Simulation summary

gaseous RuF2Cl2⁻ (quartet, anion of: dichlorodifluororuthenium) was studied in ωB97X-D3(BJ), where its charge on the Ru atom from Hirshfeld population analysis (HPA) equals 0.45 e, its q_Hirshfeld per F atom equals -0.34 e, its q_Hirshfeld per Cl atom equals -0.38 e, its Hirshfeld spin population on the Ru atom equals 2.47, its per-atom F Hirshfeld spin population equals 0.15 and its per-atom Cl Hirshfeld spin population equals 0.12. adsorbed CH3CH2I on Mo(110) was studied in rev-vdW-DF2, where its shortest I-Mo distance (adsorbate I, surface Mo) equals 2.81 Å, its C–H bond length in the adsorbate equals 1.10 Å, its carbon–carbon bond length in the adsorbate equals 1.50 Å and its C–I bond length in the adsorbate equals 2.30 Å. CH2OH(a) → CH2(a) + OH(a) at the Si-terminated NiSi2(111) surface was studied in harmonic transition-state theory on r²SCAN+rVV10//rev-vdW-DF2 (remark: the same calculation in rev-vdW-DF2 missed its lab check on barriers), where its decadic logarithm of the forward rate coefficient in s⁻¹ at 200 °C equals 3.5, its decadic logarithm of the forward rate coefficient in s⁻¹ at 300 °C equals 5.0, its decadic logarithm of the forward rate coefficient in s⁻¹ at 400 °C equals 6.2 and its log10 of the reverse rate coefficient in s⁻¹ per surface site at 300 °C, for unit coverages of the reacting species equals -4.2. A Zn atom (bonded to 4 O; 3.69 Å from the defect) at an O vacancy holding one H (charge +1; as H on metal; the missing O was bonded to 2 In and 2 Zn; nearest metals Zn at 2.2 Å, In at 2.2 Å, Zn at 2.6 Å, Zn at 2.6 Å and In at 2.7 Å) in In-Ga-Zn oxide (amorphous, 5:1:6 metal atomic ratio) was studied in HSE06 on r²SCAN geometries (remark: such values missed their lab check; a learned potential made the glass), where its C_Q(⁶⁷Zn) equals 15.2 MHz. the aqueous cleavage of the Si-N bond of Si(OH)2F-NHSiH3 (a cluster model of silicon nitride) by acid hydrolysis with H3O⁺ (3 further explicit waters, etchant at 1 mol/L, associative path) was studied in r²SCAN-D4/SMD//B3LYP-D4 (remark: this method missed its lab check), where its ΔG(separated reactants → reactant complex) at 25 °C equals 30.2 kJ/mol, its Gibbs free energy change at 25 °C from the separated reactants to transition state 1 (Si-O bond-forming step) equals 46.4 kJ/mol, its ΔG(INT1, adduct) at 25 °C relative to separated reactants equals 18.6 kJ/mol, its ΔG(separated reactants → TS2) at 25 °C (H transfer) equals 13.4 kJ/mol, its free energy of intermediate 2 (an adduct) with respect to the isolated reactants at 25 °C equals 9.4 kJ/mol and its relative Gibbs energy of TS3 (Si-N scission, 25 °C, separated reactants = 0) equals 27.4 kJ/mol. CHC(a) → CH(a) + C(a) on TiAl(110) (γ phase, Al-terminated) was studied in optB88-vdW//rev-vdW-DF2 (remark: the same calculation in rev-vdW-DF2 missed its lab check), where its transition-state energy relative to the adsorbed reactant equals 0.86 eV. the aqueous cleavage of the Si-Sb bond of SiH2(OH)-SbH2 (a cluster model of antimony-doped silicon) by F⁻ (3 further explicit waters, etchant at 1 mol/L, associative path) was studied in LC-ωPBE-D3(BJ)/SMD//B3LYP-D4 (remark: this method missed its lab check; the change with temperature is unreliable), where its common logarithm of the transition-state theory (TST) rate per bond per second in 1 molar etchant at 80 °C equals 4.3. Within optB88-vdW//r²SCAN+rVV10, the reaction [C4H9S]* + Hf(MeCp)2Me(OMe) → Me* + [C4H9S]Hf(MeCp)2(OMe) (Hf(MeCp)2Me(OMe) = methoxo(methyl)bis(methylcyclopentadienyl)hafnium) at a full inhibitor layer of butanethiol (bound by BuSH → C4H9S* + ½ H2; 5.7 per nm²), less one molecule per cell, on bare Ru(0001) (1.57 nm² cell) (remark: not checked against measurements; from a constrained structure, not a true saddle) is found to have an apparent barrier (transition state vs. separated reactants) of 3.01 eV and a reaction barrier from the adsorbed state of 4.02 eV. An O atom (bonded to 1 In, 1 Ga and 2 Zn; to 1 In, 1 Ga and 1 Zn without the defect; 2.86 Å from the defect) at interstitial H (charge -1; as a hydroxyl; nearest metals Zn at 2.4 Å, In at 2.5 Å, In at 2.5 Å, In at 2.6 Å and In at 2.9 Å) in In-Ga-Zn oxide (amorphous, 2:3:1 metal atomic ratio) was studied in HSE06 on r²SCAN geometries (remark: such values missed their lab check; a learned potential made the glass; metals trap two of the electrons, and in HSE06 such forms are almost never as stable as charge +1; includes a lasting rearrangement of the glass), where its ¹⁷O C_Q equals -3.83 MHz. Within r²SCAN ΔSCF, the complex formed by tin replacing hafnium and the fluorine interstitial in monoclinic hafnium dioxide (#14) (charge -3, atom: F with 3 Hf at 2.19 to 2.73 Å, 8 O at 2.33 to 2.82 Å and 1 Sn at 2.52 Å, part of the defect) (remark: such values missed their lab check, which had only other elements) is found to have a ΔEB(F 1s) relative to F_O (q = +1) of -2.56 eV, an initial-state F 1s binding-energy shift with respect to the F_O defect with charge +1 of -2.27 eV and a core-hole screening contribution to the F 1s binding-energy shift with respect to substitutional F_O with charge +1 of -0.29 eV. Within ωB97M-V/C-PCM//B3LYP-D4, the reaction Si(OH)3-OZr(OH)3 + HF2⁻ (aqueous Si–O cleavage, Zr silicate cluster model) (extra explicit waters: 3, etchant: 1 M, mechanism: associative) (remark: this method missed its lab check; includes the metal's uptake of water; the metal may hold too few waters; forms with a further bridge, which can be much lower, were left out) is found to have a relative free energy of the product complex (PC) at 25 °C, with the sum of the isolated reactants set to zero of -61.9 kJ/mol. Within transition-state theory on ωB97M-V//r²SCAN+rVV10, MoO2Cl2 adsorbed on a full inhibitor layer of benzenethiol (bound by PhSH + NH2* → C6H5S* + NH3; 3.4 per nm²), less one molecule per cell, on amorphous Si3N4 with 4.3 NH2 and 4.3 NH per nm² (1.16 nm² cell, gas at 10 Pa) (remark: not checked against measurements; one patch of a glass that a learned potential made; the slab has a lower form; with estimated vibrations) is found to have a log10(θ) at adsorption-desorption equilibrium for the intact molecule, 400 °C, reactions ignored of -5.3. ZrO2 (polar orthorhombic, No. 29) doped with Y and Nb on 3.12% and 3.12% of the cation sites respectively (zero external stress, one special quasi-random Zr30YNbO64 cell, domain-wall-free switching with interchange of the spacer and polar layers) was studied in r2SCAN (remark: the same calculation in r2SCAN+rVV10 missed its lab check; another path to the same state is lower; real films switch at far lower fields), where its Ec (intrinsic, max. path slope, forward) equals 12.3 MV/cm and its intrinsic coercive field from max. dE/dP along the path, backward switching equals 12.2 MV/cm. Within harmonic transition-state theory on rev-vdW-DF2, the surface reaction CH3N(CH)CH2CN(CH3)CH3_ads → CH3N(CH)CH2CN(CH2)CH3_ads + H_ads on single-crystal Co(0001) (remark: this method missed its lab check on barriers) is found to have a decadic logarithm of the forward rate coefficient in s⁻¹ at 200 °C of 5.4, a decadic logarithm of the forward rate coefficient in s⁻¹ at 300 °C of 6.7, a decadic logarithm of the forward rate coefficient in s⁻¹ at 400 °C of 7.7 and a log10 of the reverse rate coefficient in s⁻¹ per surface site at 300 °C, for unit coverages of the reacting species of 5.2. Within HSE06 on r²SCAN geometries, β-Ga2O3 (C2/m) with substitutional Cl_O at a concentration of 3.2×10²¹ cm⁻³ (5.56% of O sites) (periodic array of neutral dopants, site beside 3 Ga (1 of them tetrahedral), at the undoped r2SCAN lattice, no spin-orbit coupling) (remark: not checked against measurements) is found to have a change in VBM energy due to doping, with the host atom cores as reference of 0.024 eV, a retained spectral weight at the valence band maximum (VBM) of 87 %, a Cl character at the top of the valence band of 9.1 %, a doping-induced conduction band edge shift (aligned at the host cores) of -0.276 eV, a spectral weight retained by the conduction band edge of 94 % and a projection of the CBM state onto Cl of 2.1 %. An ordered monolayer of the alkyne C14H26 (R-C≡CH → RCC* + ½ H2, R = dodecyl) on pristine TiN(100) was studied in BEEF-vdW on rev-vdW-DF2 geometries (remark: not checked against measurements; a small difference, which magnifies errors), where its ΔE per added molecule (3.20 → 3.74 molecules/nm², ΔE < 0 favorable) equals -2.2 eV and its ΔE per added molecule (3.74 → 4.48 molecules/nm², ΔE < 0 favorable) equals -1.1 eV. wurtzite-type Zn0.67Mg0.33O with beryllium substituted on 16.7% of the cation sites (zero pressure, one Zn24Mg16Be8O48 SQS) was studied in HSE06 (remark: not checked against measurements), where its longitudinal bulk acoustic wave velocity along the c axis, open circuit equals 7.22 km s⁻¹. Within HSE06-D3(BJ)//r²SCAN+rVV10, the reaction SnH4(g) + H* → SnH3* + H2(g) (exchange with a surface group; the two bonds swap partners) at a surface Ge atom on H-passivated Ge(110) (periodic surface cell, 1.36 nm²) (remark: not checked against measurements) is found to have an adsorption energy before reaction, E(adsorbed) − E(separated) of -0.27 eV and an E_rxn at the most stable site found (separated products vs. separated reactants) of -0.74 eV. Barium replacing cerium in ceria (cerium(IV) oxide) (#225) was studied in HSE06 (remark: r2SCAN misplaces the host's 4f levels; the host's gap may be too narrow), where its (2+/0) charge transition level above the VBM equals 1.20 eV, its (2+/0) charge transition level below the CBM equals 2.43 eV, its (0/2−) charge transition level above the VBM equals 1.39 eV and its (0/2−) charge transition level below the CBM equals 2.24 eV. Within PBEsol on r²SCAN geometries, one impact of a neutral 8 eV He atom on clean W(100) (incident along the normal, on a line that passes 1.87 Å from W at the top and 1.94 Å from W at the top, slab at 0 K, at the moment of the greatest force on the projectile) (remark: not checked against measurements; one trajectory, not a mean) is found to have a relative potential energy (reference: substrate at rest, projectile far from the surface) of 7.13 eV. the gas-phase dissociative electron attachment e⁻ + tBuCl → CH3CClCH3 + CH3⁻ (parent molecule: tert-butyl chloride) was studied in PBE0-D3(BJ)//ωB97X-D3(BJ) (remark: not checked against measurements), where its thermodynamic threshold energy at 0 K equals 3.57 eV. Iridium replacing gallium in CuAu-I ordered In0.5Ga0.5As (#115) (spin state with total moment 1 μB for defect charge +1 and 2 μB for defect charge 0) was studied in HSE06 (remark: the spin is unsure; such values missed their lab check), where its emission FWHM at 0 K for hole capture in charge state 0 equals 0.10 eV. Within PBEsol ΔSCF on r²SCAN+rVV10 geometries, a surface Ni atom (bonded to 4 Si, and to 2 Si of the adsorbate; 0.2 Å above the adsorbate-free surface's top heavy atom) beside reacted Si2H6 (split into H4Si2 (on Ni) and 2 × H (on Si)) on bare NiSi(010), in the setting Pnma, whose b is the shortest axis (coverage 0.89 per nm²) (remark: its lab check passed, but had no case like this; the thin slab distorts; the surface is metastable, as it has a lower form; other products may be lower) is found to have a binding energy offset of the nickel 2p3/2 photoemission peak from the substrate's own peak of -0.11 eV. Within r²SCAN+rVV10, the reaction Si-H + H2O → Si-OH + H2 of one molecule with one Si-H bond in Si40C44H60 model of a-SiC:H at 42 at% H (at one typical bond of length 1.48 Å, where the Si under attack is bound to H at 1.48 Å and three C at 1.92, 1.93 and 2.03 Å, and the departing H to 1 Si) (remark: this method missed its lab check on reaction energies; the glass is a bond-switching model) is found to have a ΔG_rxn (25 °C, gas-phase byproduct, each gas at 1 bar) of -0.70 eV, a ΔG_rxn (400 °C, gas-phase byproduct, each gas at 1 bar) of -0.58 eV and a ΔG_rxn (900 °C, gas-phase byproduct, each gas at 1 bar) of -0.46 eV.